Simulation summary

With DFT-LDA, we obtain for phosphorus on the nitrogen site (PN) in C1 Cr1 N1 W1 [P3m1, trigonal] (on 1 of 9 sublattice sites) (remark: doubtful: it includes the strain energy of another functional's geometry) a ΔE_sub of 2.2 eV. With mBEEF, we obtain for tellurium on the sulfur site (Te_S) (site 2 of 8) in Mo1 S8 Sn2 V1 [P3m1, trigonal] (on 1 of 32 sublattice sites) (remark: doubtful: it includes the strain energy of another functional's geometry) a ΔE_sub of 1.4 eV. Calculations on nickel on the chromium site (NiCr) in Cr1 Mn3 Mo2 [R-3m, rhombohedral] (on 1 of 4 sublattice sites) with HSE06 hybrid DFT yield a ΔE_sub of -0.6 eV. With MS-PBEl, we obtain for platinum on the chromium site (PtCr) (12-fold site) in Cr1 La1 O1 Se2 [C2/m, monoclinic] (on 1 of 6 sublattice sites) (remark: doubtful: it includes the strain energy of another functional's geometry) a ΔE_sub of 2.9 eV. With HSE06 hybrid DFT, we obtain for lithium on the gallium site (LiGa) (site 2 of 3) in Ca2 Ga4 Si1 Zn3 [C222, orthorhombic] (on 1 of 12 sublattice sites) a ΔE_sub of 0.3 eV. With WC, we obtain for calcium on the strontium site (CaSr) in ordered Ba0.5Sr0.5Al2 [F-43m, cubic] (on 1 of 4 sublattice sites) (remark: doubtful: it includes the strain energy of another functional's geometry) a ΔE_sub of 0.0 eV. Calculations on cobalt on the titanium site (CoTi) in B11 TiAu (on 1 of 16 sublattice sites) with DFT-LDA (remark: doubtful: it includes the strain energy of another functional's geometry) yield a ΔE_sub of 1.9 eV. With r2SCAN meta-GGA, we obtain for Pb substituting for Au in AuCoS2 [P2/c] (1 in 8) a ΔE_sub of 0.2 eV. Calculations on silicon on the carbon site (SiC) (next to 6 Hf) in C5 Hf2 Ta4 [C2/m, monoclinic] (on 1 of 15 sublattice sites) with DFT (PBEsol) yield a ΔE_sub of 1.4 eV. With SevenNet-l3i5 (machine-learned potential), we obtain for bismuth on the tin site (BiSn) (site 1 of 4) in Au3 Cu1 Sn4 [P-3m1, trigonal] (on 1 of 24 sublattice sites) a ΔE_sub of 0.2 eV. With HSE06 hybrid DFT, we obtain for B substituting for Zn in MgZnRhO4 [Imma] (1 in 4) a ΔE_sub of -1.7 eV. With HSE06 hybrid DFT, we obtain for bromine on the selenium site (BrSe) in Al2 Mg1 Se4 [I-42m, tetragonal] (on 1 of 20 sublattice sites) a ΔE_sub of 1.9 eV. Calculations on tungsten on the vanadium site (W_V) in Al5 V4 [I4/mmm, tetragonal] (on 1 of 12 sublattice sites) with PET-OMat-S (machine-learned potential) yield a ΔE_sub of 0.4 eV. Calculations on cadmium on the indium site (CdIn) in CuAu-ordered copper indium sulfide (on 1 of 8 sublattice sites) with r2SCAN meta-GGA yield a ΔE_sub of 0.3 eV. Calculations on Br substituting for As in chalcopyrite ZnGeAs2 [I-42d] (1 in 16) with DFT-LDA (remark: doubtful: it includes the strain energy of another functional's geometry) yield a ΔE_sub of 0.3 eV. With DFT (PBEsol), we obtain for bromine on the oxygen site (BrO) in CuO (cupric oxide) [P42/mmc, tetragonal] (on 1 of 16 sublattice sites) (remark: doubtful: a missing or small moment may come from starting with too little spin, or none) a ΔE_sub of 2.5 eV.